Calculated properties

HISS run on F on O's site in amorphous In-Zn oxide (In:Zn = 1:1), at an O site originally bonded to Zn at 1.93 Å, Zn at 1.95 Å, In at 2.05 Å, Zn at 2.18 Å (remark: a learned potential made the glass; not checked against measurements; one site in one model) finished: Fermi level, counted upwards from the conduction band minimum, at which the ion takes two electrons and parts into a neutral O vacancy and a distant ion (charge +1) = 0.15 eV
HSE06 hybrid DFT run on a-InGaZnO (In:Ga:Zn = 1:1:2) with one O atom replaced by Cl, at an O site originally bonded to Zn at 1.97 Å, Zn at 2.07 Å, In at 2.13 Å, In at 2.29 Å (remark: a learned potential made the glass; not checked against measurements; one site in one model) finished: Fermi level, counted upwards from the conduction band minimum, at which the ion takes two electrons and parts into a neutral O vacancy and a distant ion (charge +1) = 0.56 eV
r2SCAN meta-GGA run on a-InGaZnO (In:Ga:Zn = 2:1:3) with one O atom replaced by F, at an O site originally bonded to Ga at 1.86 Å, Zn at 1.99 Å, Zn at 2.07 Å, In at 2.24 Å (remark: a learned potential made the glass; not checked against measurements; one site in one model) finished: Fermi level, counted upwards from the conduction band minimum, at which the ion takes two electrons and parts into a neutral O vacancy and a distant ion (charge +1) = 0.22 eV
HSE06 hybrid DFT run on F on O's site in amorphous In-Ga-Zn oxide (In:Ga:Zn = 1:1:4), at an O site originally bonded to Ga at 1.84 Å, Zn at 1.99 Å, In at 2.18 Å, Zn at 2.25 Å (remark: a learned potential made the glass; not checked against measurements; one site in one model) finished: Fermi level, counted upwards from the conduction band minimum, at which the ion takes two electrons and parts into a neutral O vacancy and a distant ion (charge +1) = 0.47 eV